Computed values

Crystal	System	Method	Remark	Harmonic normal-mode frequency [1/cm]
α-cristobalite SiO₂(101) with a single-silanol density of 4.9 nm⁻²	gain peak (mostly the O-H stretch of hydrogen-bonded OH bonded to Si) in the infrared difference spectrum (after less before, reacting groups only, field normal to the surface, 20 cm-1 line width) of the step B-O-H* + Hf(NMe2)4 → B-O-Hf(NMe2)3* + HNMe2 (earlier: BCl3 binds at O-H and loses Cl as HCl, then H2O replaces the grafted group's Cl with OH, releasing HCl (twice)), cell area 1.6 nm²	r2SCAN+rVV10	such values missed their lab check in r2SCAN+rVV10; the product may have lower forms	3378